DFT results

Crystal; Symmetry; System; Method; Remark; Result; experiment
orthorhombic Ca3NbO6; Cmc21, orthorhombic; -; DFT-r2SCAN; without LO-TO splitting; maximum zone-center phonon frequency (no LO-TO splitting) 844 cm⁻¹; -
KErTe2; R-3m; -; r²SCAN+rVV10; -; "modulus of rigidity 21 GPa; elastic modulus 53 GPa"; -
orthorhombic BaCuDyTe3; Cmcm, orthorhombic; -; DFT-r2SCAN; -; ion-clamped dielectric constant (r²SCAN) 8.03; -
monoclinic CuGe3Sc3; C2/m, monoclinic; -; DFT-r2SCAN; -; bulk modulus 103 GPa; -
monoclinic As3Cd2PSi2; C2, monoclinic; -; DFT-r2SCAN; -; static k value 13.4; -
MgAlCrS4; Pnma; -; r²SCAN+rVV10; -; bulk modulus 74 GPa; -
monoclinic AgCl4Cs; C2/c, monoclinic; -; r²SCAN+rVV10; -; bulk modulus 14 GPa; -
NaPrPb; P63/mmc; (21-30) surface; DFT-r2SCAN; -; E_surf 0.71 J m⁻²; -
orthorhombic Ag2CdS3SeSi; Pmn21, orthorhombic; element: S; BSE on r²SCAN; -; "Bethe-Salpeter exciton binding energy Eb of the first S 1s absorption peak -0.8 eV; S K-edge linear dichroism 0.27 Mb"; -
monoclinic CdK2O4Sn; C2, monoclinic; -; DFT-r2SCAN; -; formation energy -1.60 eV per atom; -
c-Hf3N4; -; -; DFT-r2SCAN; -; "ρ 13.02 g/cm^3; ΔE vs. competing phases 87 meV atom⁻¹; cohesive energy 7.25 eV per atom"; density = 13.06 g/cm³ (cubic (c-Hf3N4))
BeCdGe2Sb4; I-4; (112) surface; DFT-r2SCAN; -; E_surf 0.53 J m⁻²; -
NbSeSCl2; P-1; -; DFT-HSE06; -; calculated bandgap 2.27 eV; -
rhombohedral MgN2Ti (10-14); R-3m, rhombohedral; -; DFT-r2SCAN; -; E_surf 1.21 J m⁻²; -
rhombohedral In3S6Sc; R3, rhombohedral; -; DFT-HSE06; -; "κ_lat (a axis, 300 K, HSE06 BTE) 2.42 W/(m K); lattice thermal conductivity κb at 300 K from HSE06 BTE calculations 2.42 W/(m K); c-axis lattice thermal conductivity at 300 K from the Boltzmann transport equation with HSE06 2.87 W/(m K); HSE06 BTE mean free path Λ50 at 50% thermal conductivity accumulation at 300 K 52.0 nm; κL,avg (300 K, isotopically pure, BTE, HSE06) 2.57 W/(m K); four-phonon scattering rate normalized to the total rate for heat-carrying phonons at 300 K (BTE at the HSE06 level) 7.3 %"; -
monoclinic Hf5N2; C2/c, monoclinic; -; time-dependent r²SCAN; -; main peak position of the TDDFT energy-loss function 19.5 eV; -